We ran r2SCAN meta-GGA on MgZnMo2O8 (P2, No. 3) (under +1.5% shear between [010] and [001]) and found that its energy difference ΔE with respect to the unstrained lattice is 0.375 meV atom⁻¹ and its stress in shear is 0.756 GPa.
When Ag8Ni (I4/mmm, No. 139) is calculated with r2SCAN meta-GGA, the electronic density of states near the Fermi level (within about 0.2 eV) is 0.316 states/eV per atom, the G_VRH is 33.08 GPa, the Hill-averaged Young's modulus is 90.33 GPa, the elastic stiffness constant C11 is 160.4 GPa, the elastic stiffness constant C12 is 70.78 GPa and the elastic stiffness constant C13 is 102.2 GPa.
When Zr8FeCoZn2 (I4/mmm, No. 139) is calculated with mBEEF, the magnetization M is 0.15 μB per atom.
We ran r2SCAN meta-GGA on Zr3MoRu2Si3 (Amm2, No. 38) (uniaxial strain ∥ [001]: -1%) and found that its distance from silicon to the furthest atom in its first coordination sphere is 2.822 angstrom and its average lateral strain is 0.306 %.
When Nb2Fe3Sn2 (R3m, No. 160) is calculated with BEEF-vdW, the ΔH_f is -0.09 eV/atom.
We ran PET-OMat-S (machine-learned potential) on Cr2CN (Pmmn, No. 59) and found that its volume per atom is 8.3 Å3/atom.
When CaPb2 (R-3m, No. 166) is calculated with WC, the volume per atom is 33.3 Å3/atom.
When LaGa2Sb (P4/mmm, No. 123) is calculated with SevenNet-l3i5 (machine-learned potential), the elastic stiffness constant C44 is 24.17 GPa, the ν_VRH is 0.340, the longitudinal wave speed c_L in a polycrystal is 3.451 km s⁻¹, the isotropic aggregate V_S is 1.699 km s⁻¹ and the Debye characteristic temperature from elastic data is 195.1 K.